DFT results

Within r2SCAN meta-GGA, cubic Ag3Ge5As6 (space group I-43m) is found to have a modulus of rigidity (G) of 32 GPa and an E-modulus of 82 GPa.

Within r2SCAN+D4, trigonal HfSeS (space group P3m1) is found to have a calculated difference between the minimum direct gap and the fundamental band gap of the freestanding monolayer of 0.77 eV, a single-layer E_vac − E_VBM (E_vac − EF for a metal) of 6.13 eV, a ΔE_vac across an isolated layer of 0.06 eV, a calculated band gap shift of the free-standing single layer relative to the bulk of 0.13 eV and an areal magnetization of an isolated monolayer of 0 μB per nm².

rhombohedral Y4Rh3PtSbTe3 (space group R3m) was studied in r2SCAN+rVV10, where its heat of formation equals -1.2 eV per atom.

Within r2SCAN meta-GGA, orthorhombic Ta7Re4B4 (space group Immm) is found to have a density of 16.92 g/cc, an atomization energy per atom of 8.07 eV per atom and an electronic density of states at the Fermi level N(EF) of 0.19 per eV per atom.

AuTaO4 (space group C2/c) was studied in HSE06 hybrid DFT, where its calculated electronic band gap equals 2.5 eV.

MgGaAsS (space group R3m) was studied in r2SCAN meta-GGA, where its heat of formation equals -1.0 eV per atom.

hexagonal Cs2W3Mo3Se3S3 (space group P-6) was studied in r2SCAN+rVV10, where its heat of formation equals -0.8 eV per atom.

Within r2SCAN meta-GGA, rhombohedral Mg7Ti9N16 (space group R-3m) is found to have a density of 4.42 g/cc, an E_compound − E_competing phases of -2 meV atom⁻¹, an atomization energy per atom of 5.71 eV per atom and an electronic density of states at the Fermi level N(EF) of 0.15 per eV per atom.